{"compound": "4H-SiC", "space_group": "No. 186", "system": "complex of boron substituting for silicon and magnesium substituting for silicon, 4H polytype, charge +1, spin 1, on the quasi-cubic site of Si and the quasi-cubic site of Si, about C1 symmetry, nucleus: Si with 4 C at 1.85 to 1.88 Å, 1.85 Å from the atom with the most spin", "method": "HSE06", "remark": "the isotropic part lacks core polarization", "smallest-magnitude principal value of the ²⁹Si hyperfine tensor [MHz]": 14.0, "middle principal silicon-29 HFC value by magnitude [MHz]": 14.1, "largest-magnitude principal value of the ²⁹Si hyperfine tensor [MHz]": 14.7}